Computed values

Compound	System	Theory	Remark	Adsorption energy for molecular (undissociated) adsorption, negative if favourable [eV]
TiN(111) surface with a full O monolayer at bulk-continuation N sites, one in three O present as O-H	tetrakis(dimethylamido)molybdenum adsorbed, surface cell area 0.93 nm²	r2SCAN+rVV10	not checked against measurements; a lower, reacted state exists	-1.16
amorphous SiO2 with 4.1 OH per 100 Å² of surface	(diethylamino)trimethylsilane adsorbed, surface cell area 1.45 nm²	rev-vdW-DF2//r2SCAN+rVV10	not checked against measurements; one patch of a glass that a learned potential made; the slab has a lower form	-0.99